a-In–Ga–Zn–O with cation ratio In:Ga:Zn = 2:1:1, O atom (bonded to 3 In and 1 Ga; 3.65 Å from the defect) at an O vacancy holding two H (charge 0; as two H on metals; the missing O was bonded to 3 In and 1 Zn; nearest metals In at 2.0 Å, In at 2.2 Å, In at 2.3 Å, Zn at 3.1 Å and Ga at 3.6 Å) by HSE06 on r²SCAN geometries (remark: such values missed their lab check; a learned potential made the glass) -> ¹⁷O quadrupolar coupling constant C_Q -1.19 MHz
the reaction CHC* → C2* + H* on Al/Rh-terminated RhAl(110) by optB88-vdW//rev-vdW-DF2 (remark: the same calculation in rev-vdW-DF2 missed its lab check) -> transition-state energy relative to the adsorbed reactant 1.26 eV
amorphous In-Zn-O with In:Zn = 1:3, O atom (neighbours Zn at 1.91 Å (which has 4 O), Zn at 2.06 Å (5 O), Zn at 2.08 Å (4 O), In at 2.15 Å (5 O)), quenched structure 1, no defects, broadening of 1 eV, energy axis shifted so the ZnO peak matches experiment by r²SCAN with half a core hole (remark: not checked against measurements; a learned potential made the glass) -> O K-edge σ_abs at peak 1 of 4 0.87 Mb, O K-edge absorption cross section at the 2nd of 4 peaks 0.87 Mb, O K-edge XAS peak height (absolute cross section, 3rd of 4 peaks) 0.91 Mb, oxygen K-edge X-ray absorption cross section at peak 4 of 4 0.88 Mb
aluminum-doped ZrO2 in the polar Pca2_1 phase, Al on 6.25% of cation sites with compensating V_O on 1.56% of O sites, ε_xx = ε_yy = +2% referred to the polar phase's (001) plane, this phase's own lowest-energy orientation, one SQS realization, Zr30Al2O63 by r²SCAN+rVV10 -> ECN(Al) 5.0, mean bond distance of Al to its bonded neighbours 1.901 Å, ECN(Zr) 6.4, mean bond distance of Zr to its bonded neighbours 2.141 Å, ECN(O) 3.2, mean bond distance of O to its bonded neighbours 2.122 Å
the gas-phase reaction BiH2(iPr) → BiH3 + propene by ωB97M(2)//ωB97M-V (remark: not checked against measurements) -> enthalpy of activation at 298 K (one step) 225.0 kJ/mol
orthorhombic Si2N2O (space group Cmc2_1), O-on-N antisite defect next to a Si vacancy, charge -2, spin 1/2, about C1 symmetry, nucleus: O with 2 Si at 1.62 Å, part of the defect, 3.04 Å from the atom with the most spin by DD-PBE0 on HSE06 geometries -> isotropic ¹⁷O hyperfine constant A_iso 2.00 MHz, ¹⁷O axial hyperfine parameter b with A∥ = a + 2b -0.26 MHz, ¹⁷O NQCC -4.98 MHz, site spin magnetisation (Voronoi-cell integration) -0.001 electrons
aqueous conversion of [MoOF2(OH)2]⁻ (trigonal bipyramidal, doublet) to [MoOF2(OH)2(H2O)]⁻ (octahedral, doublet), equation balanced using liquid H2O by ωB97M-V/SMD//B3LYP-D4 with 12 explicit outer waters and a learned potential's vibrations (remark: not checked against measurements; unsure by about 10 kJ/mol) -> ΔG°(25 °C) 1.0 kJ/mol
amorphous Al2O3 with 7.2 OH per nm², reaction OH* + aniline → NHPh* + H2O, 1.11 nm² cell, gas at 10 Pa by transition-state theory on HSE06-D3(BJ)//r²SCAN+rVV10 (remark: not checked against measurements; one patch of a glass that a learned potential made; the slab has a lower form) -> E_A (Arrhenius) for volatile product desorption at 250 °C 0.50 eV, log10 of the desorption rate constant of the gaseous product in s⁻¹ at 250 °C 10.9